With GGA-PBE, we obtain for weissbergite (TlSbS2) a mass per unit volume of 5.50 g cm⁻³, a signed distance to the hull of all other phases (positive above) of -24 meV per atom and a cohesive energy per atom of 3.05 eV per atom. In experiments on it, the density is 5.79 g/cm³ (weissbergite).
Calculations on NbTe3Br6 [No. 1] with r2SCAN+rVV10 yield a mass per unit volume of 4.69 g cm⁻³ and a cohesive energy per atom of 2.95 eV per atom.
With r²SCAN, we obtain for Co3LiSi2 [No. 164] a mass per unit volume of 6.59 g cm⁻³, a signed distance to the hull of all other phases (positive above) of -41 meV per atom, a cohesive energy per atom of 4.58 eV per atom and a density of states at the Fermi level of 0.22 per eV per atom.
With r2SCAN+rVV10, we obtain for Al3Tl2K2F13 [No. 10] a mass per unit volume of 4.85 g cm⁻³, a signed distance to the hull of all other phases (positive above) of 23 meV per atom and a cohesive energy per atom of 4.85 eV per atom.
Calculations on IrSrAs [No. 198] with GGA-PBE yield a mass per unit volume of 8.25 g cm⁻³, a signed distance to the hull of all other phases (positive above) of -32 meV per atom, a cohesive energy per atom of 4.73 eV per atom and a density of states at the Fermi level of 0.22 per eV per atom.
With GGA-PBE, we obtain for hexagonal antiperovskite Ba3SbN [No. 194] a mass per unit volume of 5.40 g cm⁻³, a signed distance to the hull of all other phases (positive above) of -108 meV per atom and a cohesive energy per atom of 3.59 eV per atom.
Calculations on ZnPt [No. 221] (ISPIN = 1) with r²SCAN yield a mass per unit volume of 15.30 g cm⁻³, a cohesive energy per atom of 4.15 eV per atom and a density of states at the Fermi level of 0.463 per eV per atom.
Calculations on CaB2C6 [No. 191] with r²SCAN yield a mass per unit volume of 2.15 g cm⁻³, a cohesive energy per atom of 6.90 eV per atom and a density of states at the Fermi level of 0.04 per eV per atom.